First-principles data

Fe(110)–Y<sub>2</sub>SiO<sub>5</sub>(−111) (X2 oxyorthosilicate type) interface by r2SCAN+rVV10 with HSE06 band edges => electron barrier 2.72 eV
amorphous Ba0.7Ti0.3O1.3 on 4H-SiC by r2SCAN with hybrid band edges (remark: a learned potential made the glass; this method failed a lab check: barrier for electrons) => electron barrier 0.382 eV
YB<sub>2</sub>/InGaAs<sub>2</sub>(001) metal-semiconductor junction by r2SCAN with HSE06 band edges (remark: this method failed its lab check) => electron barrier -0.29 eV, hole barrier 0.81 eV
ZrC on N-terminated diamond(110) by r2SCAN with HSE06 band edges (remark: this method failed its lab check) => electron barrier 2.53 eV, hole barrier 2.77 eV